## amorphous S₃₇Ge₃₃Se₃₀
r²SCAN+rVV10 results
remark: a learned potential made the glass
density ρ: 3.38 g/cm^3

## amorphous Se₇₈As₁₃P₉
r²SCAN+rVV10 results
remark: a learned potential made the glass
density ρ: 4.113 g/cm^3
Young's modulus: 12.809 GPa
mean coordination: 2.227
mean bond distance: 2.365 Å
energy of formation from the elements: 0.033 eV per atom

## amorphous Al₀.₆₅Si₀.₃₅O₀.₉₄N₀.₄₉
a learned potential results
density ρ: 2.878 g/cm^3
atomic density: 85.468 atoms/nm³
coordination number averaged over all cations: 4.199

## amorphous Hf53La38Zr9 oxynitride with 36% N
r²SCAN+rVV10 results
remark: a learned potential made the glass
density ρ: 7.92 g/cm^3